Task: estimate the r²SCAN+rVV10 result for the band of the twist of CH2 bonded to two C (mixed with the bend of CH bonded to two C and Ir; the lower in wavenumber of 2 such; one mode per cell) at the reacting site after the step O-H* + Ir(MeCp)(chd) → O-Ir(chd)* + MeCpH (chd = 1,3-cyclohexadiene) on α-cristobalite SiO2(101) with 4.9 single silanols per nm² (1.6 nm² cell) (remark: such values missed their lab check in r2SCAN+rVV10; the product may have lower forms).
Answer: wave number (harmonic) 1202 cm-1 and harmonic vibrational frequency upon H-to-D isotopic substitution 930 cm-1

Q: What does rev-vdW-DF2 give for the band of the antisymmetric N-H stretch of NH2 bonded to Si (the lower in wavenumber of 2 such; one mode per cell) at the reacting site before the step N-H* + HfCl4 → N-HfCl3* + HCl on amorphous Si3N4 with 4.3 NH2 and 4.3 NH per nm² (1.2 nm² cell) (remark: such values missed their lab check in r2SCAN+rVV10; one small patch, and a learned potential made the glass)?
A: The wave number (harmonic) is 3451 cm-1.

Q: What does DFT-PBEsol give for the band of the O-H stretch of hydrogen-bonded OH bonded to two Hf (2 modes per cell) at the reacting site before the step O-H* + SiH3(NSi2H6) → O-SiH3* + disilazane on hydroxylated monoclinic HfO2(-111), with 2.3 terminal OH and 2.3 bridging OH per nm² (1.3 nm² cell) (remark: such values missed their lab check in r2SCAN+rVV10)?
A: The mean harmonic wavenumber weighted by IR intensity is 2684 cm-1.

Q: What does r²SCAN+rVV10 give for the band of the C-H stretch of CH2 bonded to C and N (the higher in wavenumber of 2 such; 3 modes per cell) at the reacting site after the step N-H* + Hf(NEtMe)4 → N-Hf(NEtMe)3* + HNEtMe on Si(100)-2×1 saturated with one NH2 and one H per dimer (NH2 groups aligned on one side of the row) (1.2 nm² cell) (remark: the product may have lower forms)?
A: The mean harmonic wavenumber weighted by IR intensity is 2999 cm-1, the anharmonic vibrational frequency in the Morse approximation is 2867 cm-1 and the harmonic vibrational frequency upon H-to-D isotopic substitution is 2215 cm-1.

Q: What does DFT-PBEsol give for the band of the skeletal bend at N bonded to two C, Ru and Ta (mixed with the skeletal bend at Ta bonded to four N and three Ru; the lower in wavenumber of 2 such; 3 modes per cell) at the reacting site after the step Ta(NMe2)5 → Ta(NMe2)4* + NMe2* on bare Ru(0001) (1.0 nm² cell) (remark: such values missed their lab check in r2SCAN+rVV10; another conformer than in r2SCAN+rVV10; the product may have lower forms)?
A: The mean harmonic wavenumber weighted by IR intensity is 469 cm-1.

Q: What does PBEsol at r²SCAN's lattice give for the Sc_Si–O_i center in 4H-SiC (4H polytype, charge +1, C1 but nearly Cs symmetry, local vibrational mode: the highest of 2, mainly a stretch of C-O) (remark: the ground state's spin is unsure)?
A: The wave number within the harmonic approximation is 1182 cm-1.

Q: What does r²SCAN+rVV10 give for the band of the rock of CH3 bonded to C (the 2nd highest in wavenumber of 3 such; one mode per cell) at the reacting site after the step AlMe2(OiPr) → AlMe(OiPr)* + Me* on bare Mo(110) surface (1.1 nm² cell) (remark: such values missed their lab check in r2SCAN+rVV10; the product may have lower forms)?
A: The wave number (harmonic) is 1107 cm-1.

Q: What does rev-vdW-DF2 give for the band of the bend of OH bonded to Ta (the 3rd highest in wavenumber of 3 such; one mode per cell) on amorphous Ta2O5 surface carrying 4.7 × 10¹⁴ OH/cm² (1.3 nm² cell) (remark: such values missed their lab check in r2SCAN+rVV10; one small patch, and a learned potential made the glass; less sure, as it couples to atoms that were held)?
A: The wave number (harmonic) is 511 cm-1.

Q: What does rev-vdW-DF2 give for the band of the bend of OH bonded to Hf and In (the lower in wavenumber of 2 such; one mode per cell) at the reacting site after the step O-HfCl3* + H2O → O-HfCl2(OH)* + HCl (earlier: HfCl4 binds at O-H and loses Cl as HCl) on amorphous InGaZnO4 surface carrying 6.9 × 10¹⁴ OH/cm² (1.2 nm² cell) (remark: such values missed their lab check in r2SCAN+rVV10; one small patch, and a learned potential made the glass; other bonds also changed, which the equation doesn't show; the product may have lower forms; less sure, as it couples to atoms that were held)?
A: The wave number (harmonic) is 433 cm-1.

Q: What does PBEsol at r²SCAN's lattice give for P_O in wurtzite ZnO (charge 0, Cs symmetry, local vibrational mode: the 2nd highest of 3, in a phonon gap) (remark: its lab check passed, but had no case like this; may depend on the cell's size and k-points)?
A: The wave number within the harmonic approximation is 338 cm-1.

Q: What does RPBE at r²SCAN's lattice give for the B_Al–O_N center in 2H-AlN (charge 0, Cs symmetry, local vibrational mode: the only one, mostly of atoms other than the defect's B and O, in a phonon gap) (remark: its lab check passed, but had no case like this)?
A: The wave number within the harmonic approximation is 587 cm-1.

Task: estimate the HSE06 at r²SCAN's lattice result for the Mg_In–P_In center in zincblende InP (charge -1, C1 symmetry, local vibrational mode: the 2nd highest of 14 found about its light atoms) (remark: further local modes may be missing).
Answer: vibrational wavenumber in the harmonic approximation using a cell with 64 sites and a single k point 408 cm-1

Task: estimate the HSE06 at r²SCAN's lattice result for B on Ga's site next to interstitial N in wurtzite GaN (P63mc) (charge +3, Cs symmetry, local vibrational mode: the 3rd highest of 13).
Answer: wave number within the harmonic approximation 1237 cm-1

Q: What does DFT-PBEsol give for the Cl_S–O_S center in 2H-MoS2 (No. 194) (2H polytype, at the measured lattice, charge 0, Cs symmetry, local vibrational mode: the highest of 3, mainly a stretch of Mo-O)?
A: The wave number within the harmonic approximation is 510 cm-1.

Q: What does PBEsol at r²SCAN's lattice give for the Va_O–H_i center in tetragonal SrTiO3 (charge +1, Cs but nearly C2v symmetry, local vibrational mode: the highest of 3) (remark: the perfect host has unstable modes in r2SCAN; the H fills the vacancy; rough, as the stretch pulls hard on its neighbours)?
A: The vibrational wavenumber in the harmonic approximation using a cell with 70 sites and a single k point is 1225 cm-1.

Q: What does PBEsol at r²SCAN's lattice give for the Va_Cd–H_i center in zincblende CdTe (charge +1, Cs symmetry, local vibrational mode: the 3rd highest of 3 found about its light atoms, a bend or wag of H across its bond to Te)?
A: The vibrational wavenumber in the harmonic approximation using a cell with 64 sites and a single k point is 373 cm-1.

Task: estimate the r²SCAN+rVV10 result for the band of the antisymmetric C-H stretch of CH3 bonded to Si (6 modes per cell) at the reacting site before the step O-SiMe3* + ZnEt2 → O-ZnEt* + SiMe3Et (earlier: SiMe3(NMe2) binds at O-H and loses NMe2 as HNMe2) on surface-hydroxylated α-Al2O3(0001) with bridge-bonded OH at an areal density of 15.3 nm⁻² (1.4 nm² cell) (remark: such values missed their lab check in r2SCAN+rVV10).
Answer: mean harmonic wavenumber weighted by IR intensity 3082 cm-1, anharmonic vibrational frequency in the Morse approximation 2953 cm-1 and harmonic vibrational frequency upon H-to-D isotopic substitution 2279 cm-1

Task: estimate the DFT-PBEsol result for the band of the bend of OH bonded to two Zr (the highest in wavenumber of 3 such; 3 modes per cell) at the reacting site before the step O-H* + MoO2Cl2 → O-MoO2Cl* + HCl on hydroxylated monoclinic ZrO2(001), with 7.5 bridging OH per nm² (1.1 nm² cell) (remark: such values missed their lab check in r2SCAN+rVV10).
Answer: mean harmonic wavenumber weighted by IR intensity 1042 cm-1

Task: estimate the HSE06 at r²SCAN's lattice result for the B_Mg–Li_Mg center in MgO (No. 225) (charge 0, Cs symmetry, local vibrational mode: the 2nd highest of 4) (remark: its lab check passed, but had no case like this).
Answer: wave number within the harmonic approximation 1126 cm-1

Q: What does DFT-r2SCAN give for the Ge_C–C_i center in cubic diamond (C) (charge -2, Cs symmetry, further mode above the host's phonon bands: the 2nd highest of 3 calculated, largest on a C with 4 C as neighbours) (remark: the defect has a further local mode, which wasn't calculated)?
A: The wave number within the harmonic approximation is 1429 cm-1.

Task: estimate the DFT-r2SCAN result for the N_O–Si_In center in bixbyite In2O3 (charge +4, C1 symmetry, local vibrational mode: the 3rd highest of 6 found about its light atoms) (remark: its lab check passed, but had no case like this; the defect has a further local mode, which wasn't calculated).
Answer: wave number within the harmonic approximation 873 cm-1, harmonic vibrational frequency with silicon-30 substituted for the defect's silicon-28 atom 863 cm-1 and harmonic LVM frequency with one ¹⁶O located 1.64 Å from the defect Si replaced by ¹⁸O 858 cm-1

Q: What does rev-vdW-DF2 give for the band of the C-H stretch of CH3 bonded to N (the 2nd highest in wavenumber of 3 such; one mode per cell) at the reacting site before the step NMe2* + H* → HNMe2 (earlier: HNMe2 dissociates at a bond to H) on bare Ir(111) surface (1.0 nm² cell) (remark: such values missed their lab check in r2SCAN+rVV10)?
A: The wave number (harmonic) is 2791 cm-1.

Q: What does r²SCAN+rVV10 give for the band of the antisymmetric deformation of CH3 bonded to N (12 modes per cell) at the reacting site after the step S-H* + Hf(NMe2)4 → S-Hf(NMe2)3* + HNMe2 on Ge(100)-2×1 saturated with one SH and one H per dimer (SH groups aligned on one side of the row) (1.3 nm² cell) (remark: the product may have lower forms)?
A: The mean harmonic wavenumber weighted by IR intensity is 1486 cm-1 and the harmonic vibrational frequency upon H-to-D isotopic substitution is 1065 cm-1.